Formula  Space group  Method  Result
intermetallic Sc4MgIr2Cu  No. 166  r²SCAN  interband contribution to ε2 at 3 eV 11; interband contribution to ε2 at 5 eV 9.7
CaNi5Ga7  Imm2  r²SCAN  interband contribution to ε2 at 3 eV 15; interband contribution to ε2 at 5 eV 10
intermetallic Y3NiIn5  No. 189  r²SCAN  interband contribution to ε2 at 0.5 eV 42; interband contribution to ε2 at 0.75 eV 30; interband contribution to ε2 at 1 eV 26; interband contribution to ε2 at 1.25 eV 29; interband contribution to ε2 at 1.5 eV 30; interband contribution to ε2 at 2 eV 18
Y4ZnInO (yttrium zinc indium oxide)  No. 63  r²SCAN  interband contribution to ε2 at 0.5 eV 23; interband contribution to ε2 at 0.75 eV 37; interband contribution to ε2 at 1 eV 39; interband contribution to ε2 at 1.25 eV 33; interband contribution to ε2 at 1.5 eV 22; interband contribution to ε2 at 2 eV 15
Ba2MgAg4In3  P-4m2  r²SCAN  interband contribution to ε2 at 3 eV 5.4; interband contribution to ε2 at 5 eV 4.7
La8CuSi2 (lanthanum copper silicide)  No. 12  r²SCAN  interband contribution to ε2 at 3 eV 12; interband contribution to ε2 at 5 eV 5.0
Sc5PtCu2  I4/mcm  r²SCAN  interband contribution to ε2 at 0.5 eV 64; interband contribution to ε2 at 0.75 eV 48; interband contribution to ε2 at 1 eV 43; interband contribution to ε2 at 1.25 eV 26; interband contribution to ε2 at 1.5 eV 22; interband contribution to ε2 at 2 eV 14
HgCd5O6  C2/m  r²SCAN  interband contribution to ε2 at 3 eV 3.9; interband contribution to ε2 at 5 eV 4.4
TaAl  Cmmm  r²SCAN  interband contribution to ε2 at 3 eV 13; interband contribution to ε2 at 5 eV 9.2
CaLa2Si2  P4/mbm  r²SCAN  interband contribution to ε2 at 3 eV 12; interband contribution to ε2 at 5 eV 7.3
intermetallic VCu2  No. 139  r²SCAN  interband contribution to ε2 at 3 eV 18; interband contribution to ε2 at 5 eV 7.7
Ir2HfAl  I4/mmm  r²SCAN  interband contribution to ε2 at 3 eV 18; interband contribution to ε2 at 5 eV 13